DFT results

Within PBE0-D3(BJ), the gas-phase reaction Ti(NHMe)(OMe)3 → Ti(OMe)3 + NHMe (remark: not checked against measurements) is found to have a molar reaction entropy Δ_rS_m at 298 K and 1 bar of 178 J/(mol K).
Within ωB97X-D3(BJ), gas-phase oxidative addition of H₂O at Rh(hfac)(CO)₂ to form RhH(hfac)(OH)(CO)₂ (hfac: hexafluoroacetylacetonate) is found to have a reaction entropy change ΔS at 298 K and a pressure of 1 bar of -143.8 J/(mol K) and a zero-point vibrational energy contribution to the heat of reaction of 3.7 kJ/mol.
Within ωB97X-D3(BJ), the gas-phase ligand exchange Ir(acac)(CO)2 + Al(CH3)2Cl → IrCl(CO)2 + Al(acac)(CH3)2 (acac: acetylacetonate) is found to have a reaction entropy change ΔS at 298 K and a pressure of 1 bar of 8.4 J/(mol K).
the gas-phase silylation Cu(iPr-amd) + Si2H6 → Cu(SiH3) + SiH3N(C(CH3)(NCH(CH3)2))(CH(CH3)2) (iPr-amd: N,N'-diisopropylacetamidinate) was studied in ωB97X-D3(BJ), where its reaction entropy change ΔS at 298 K and a pressure of 1 bar equals -1.1 J/(mol K).
Within ωB97X-D3(BJ), the gas-phase protolysis Co(Me-amd)2 + HCl → Co(Me-amd)Cl + HMe-amd (HMe-amd: N,N'-dimethylacetamidine, Me-amd: N,N'-dimethylacetamidinate) is found to have a reaction entropy change ΔS at 298 K and a pressure of 1 bar of 49.3 J/(mol K) and a zero-point vibrational energy contribution to the heat of reaction of 14.9 kJ/mol.
Within ωB97X-D3(BJ), the gas-phase protolysis GaClF2 + HCl → GaCl2F + HF is found to have a reaction entropy change ΔS at 298 K and a pressure of 1 bar of -2.7 J/(mol K) and a zero-point vibrational energy contribution to the heat of reaction of 4.5 kJ/mol.
Within ωB97X-D3(BJ), the gas-phase silylation Sc(Me-amd)Cp2 + SiH4 → Sc(Me-amd)(SiH3)Cp + CpH (Me-amd: N,N'-dimethylacetamidinate) is found to have a reaction entropy change ΔS at 298 K and a pressure of 1 bar of 47.4 J/(mol K) and a zero-point vibrational energy contribution to the heat of reaction of 2.5 kJ/mol.
Within ωB97X-D3(BJ), the gas-phase protolysis Rh(CH2CHCHCH2)Cp + CH3C(O)OH → Rh(CH2CHCHCH2)(CH3C(O)O) + CpH is found to have a reaction entropy change ΔS at 298 K and a pressure of 1 bar of 7.5 J/(mol K) and a zero-point vibrational energy contribution to the heat of reaction of -4.8 kJ/mol.
Within ωB97X-D3(BJ), the gas-phase silylation SiF4 + Si2Cl6 → SiCl3SiF3 + SiCl3F is found to have a reaction entropy change ΔS at 298 K and a pressure of 1 bar of 23.3 J/(mol K) and a zero-point vibrational energy contribution to the heat of reaction of -0.5 kJ/mol.
Within ωB97X-D3(BJ), the gas-phase protolysis BH2Br + H2 → BH3 + HBr is found to have a reaction entropy change ΔS at 298 K and a pressure of 1 bar of 10.5 J/(mol K) and a zero-point vibrational energy contribution to the heat of reaction of 4.2 kJ/mol.
the homogeneous gas reaction CrO₂Cl₂ + BCl₃ → CrO(BCl₂O)Cl₃ (addition route) was studied in ωB97X-D3(BJ), where its reaction entropy change ΔS at 298 K and a pressure of 1 bar equals -156.2 J/(mol K) and its zero-point vibrational energy contribution to the heat of reaction equals 2.6 kJ/mol.
Within ωB97X-D3(BJ), the gas-phase protolysis of Rh(cod)Cp by PH₃ to Rh(PH₂)(cod) + C5H6 (cod: 1,5-cyclooctadiene) is found to have a reaction entropy change ΔS at 298 K and a pressure of 1 bar of 36.2 J/(mol K) and a zero-point vibrational energy contribution to the heat of reaction of 3.6 kJ/mol.
Within ωB97X-D3(BJ), the gas-phase ligand exchange CoCl2 + Al(N(CH3)2)3 → Co(N(CH3)2)Cl + Al(N(CH3)2)2Cl is found to have a reaction entropy change ΔS at 298 K and a pressure of 1 bar of 46.1 J/(mol K) and a zero-point vibrational energy contribution to the heat of reaction of -1.8 kJ/mol.
Within ωB97X-D3(BJ), the metathesis reaction InCl₃ + Ga(CH₃)₃ → In(CH₃)Cl₂ + Ga(CH₃)₂Cl in the gas phase is found to have a reaction entropy change ΔS at 298 K and a pressure of 1 bar of 16.1 J/(mol K) and a zero-point vibrational energy contribution to the heat of reaction of 2.7 kJ/mol.
Within ωB97X-D3(BJ), the gas-phase ligand exchange ScCp2Cl + Al(CH3)3 → Sc(CH3)CpCl + Al(CH3)2Cp is found to have a reaction entropy change ΔS at 298 K and a pressure of 1 bar of 20.4 J/(mol K) and a zero-point vibrational energy contribution to the heat of reaction of -4.9 kJ/mol.
Within ωB97X-D3(BJ), the gas-phase oxidative addition Ru(chd)(CO)2 + PH3 → RuH(PH2)(chd)(CO)2 (chd: 1,3-cyclohexadiene) (remark: a species has a lower, rearranged form; the path may end in a higher isomer of the product) is found to have a reaction entropy change ΔS at 298 K and a pressure of 1 bar of -164.1 J/(mol K) and a zero-point vibrational energy contribution to the heat of reaction of 8.8 kJ/mol.